Computed values

| Crystal | Case | Method | Remark | Lattice parameter a [Å] | Lattice parameter b [Å] | Mean nearest-neighbour (NN) spacing [Å] | Distance between the outermost atomic planes [Å] | Minimum distance from I to its nearest neighbors [Å] | Longest center-to-vertex distance in the I coordination polyhedron [Å] |
|---|---|---|---|---|---|---|---|---|---|
| CoFePI | isolated sheet | r²SCAN | doubtful | 3.710 | 3.768 | 2.228 | 2.674 | 2.460 | 2.475 |